First-principles data

crystal	symmetry	system	method	remark	result
Hf₆PtSn	No. 200	gold replacing platinum, 1 in 4	PBEsol	-	density of states N(E) averaged over approximately E_F ± 0.4 eV 0.900 states/eV per atom
Pd₁₃Te₃	No. 227	-	LDA	-	density of states N(E) averaged over approximately E_F ± 0.4 eV 0.636 states/eV per atom
TiAl₂	No. 141	tungsten replacing titanium, 1 in 8	PBEsol	-	density of states N(E) averaged over approximately E_F ± 0.4 eV 0.500 states/eV per atom
Hf₂MoZn₂	No. 65	-	N12	-	density of states N(E) averaged over approximately E_F ± 0.4 eV 0.782 states/eV per atom
YPd₂Sb	No. 194	neutral interstitial boron atom, 32-atom cell	HSE06	-	density of states N(E) averaged over approximately E_F ± 0.4 eV 0.374 states/eV per atom
U2Ni12P7	P-6	-	N12	-	density of states N(E) averaged over approximately E_F ± 0.4 eV 0.998 states/eV per atom; spin polarisation in the vicinity of the Fermi level 28.66 %; highest spin moment of any atom 1.747 μB
Mg₂Pt₉Ag	No. 123	lithium replacing magnesium, 1 in 4	vdW-DF-C09	-	density of states N(E) averaged over approximately E_F ± 0.4 eV 0.778 states/eV per atom
Y₃CuAl₃	No. 2	neutral aluminum vacancy (next to 2 Al), 28-atom cell	BEEF-vdW	-	density of states N(E) averaged over approximately E_F ± 0.4 eV 0.926 states/eV per atom
NiAs-type PtSn	No. 194	zinc replacing tin, 1 in 24	r2SCAN	-	density of states N(E) averaged over approximately E_F ± 0.4 eV 0.328 states/eV per atom
Sr2ZnGa3Al4	P-4m2	Hg substituting for Ga (4-fold site), 1 in 12	TM	-	density of states N(E) averaged over approximately E_F ± 0.4 eV 0.268 states/eV per atom
SrNbIr2Al	I-4m2	W substituting for Nb, 1 in 5	LDA	-	density of states N(E) averaged over approximately E_F ± 0.4 eV 0.801 states/eV per atom
Ga₃BN₂P₂	No. 156	neutral boron vacancy, 32-atom cell	PBEsol	-	density of states N(E) averaged over approximately E_F ± 0.4 eV 0.127 states/eV per atom
Pt2NiCu2Al7	Cm	neutral Al-on-Cu antisite (next to 5 Al and 3 Ni), 36-atom cell	r2SCAN+rVV10+SOC	doubtful	density of states N(E) averaged over approximately E_F ± 0.4 eV 0.406 states/eV per atom
La₄InTe₃	No. 139	-	r2SCAN+D3(BJ)	-	density of states N(E) averaged over approximately E_F ± 0.4 eV 0.444 states/eV per atom
Y3Si2	P4/mbm	neutral Si vacancy, 30-atom cell	r2SCAN	-	density of states N(E) averaged over approximately E_F ± 0.4 eV 0.799 states/eV per atom
rock-salt ScS	Fm-3m	Ni substituting for Sc, 1 in 16	optB88-vdW	-	density of states N(E) averaged over approximately E_F ± 0.4 eV 0.524 states/eV per atom
LaNi2SbN	Cmcm	-	r2SCAN	-	density of states N(E) averaged over approximately E_F ± 0.4 eV 0.652 states/eV per atom; Hill shear modulus 54.61 GPa; Young's modulus (Voigt–Reuss–Hill average) 143.3 GPa; ν_VRH 0.312; longitudinal acoustic velocity (polycrystalline average) 5.000 km s⁻¹; isotropic aggregate V_S 2.614 km s⁻¹
AuCuSn₂	No. 2	antimony replacing tin (site 3 of 3), 1 in 12	r2SCAN	-	density of states N(E) averaged over approximately E_F ± 0.4 eV 0.357 states/eV per atom
Ba2Au3Cu	Fmmm	neutral H interstitial, 36-atom cell	BEEF-vdW	-	density of states N(E) averaged over approximately E_F ± 0.4 eV 0.367 states/eV per atom
Ag2Al5	I4/mmm	-	MS-B86bl	-	density of states N(E) averaged over approximately E_F ± 0.4 eV 0.353 states/eV per atom
GdSn₃	No. 123	-	PBEsol	-	density of states N(E) averaged over approximately E_F ± 0.4 eV 0.852 states/eV per atom; highest spin moment of any atom 6.952 μB
ordered SrSn₀.₇₅Ge₀.₂₅	No. 25	-	r2SCAN	-	density of states N(E) averaged over approximately E_F ± 0.4 eV 0.396 states/eV per atom
CaYSc₂Se₄	No. 10	-	r2SCAN	-	density of states N(E) averaged over approximately E_F ± 0.4 eV 0.502 states/eV per atom
RuRhCoAl₃	No. 156	-	r2SCAN+rVV10	-	density of states N(E) averaged over approximately E_F ± 0.4 eV 0.247 states/eV per atom